Simulation summary

At the r2SCAN meta-GGA level, intermetallic Ba₁₂SrAu₅ (space group Immm) shows a magnetisation of 0.015 T and a spin polarisation at Fermi level of 3 %.
At the r2SCAN meta-GGA level, IrK₂H₂F₈ (space group P2₁/c) shows a magnetisation of 0.063 T.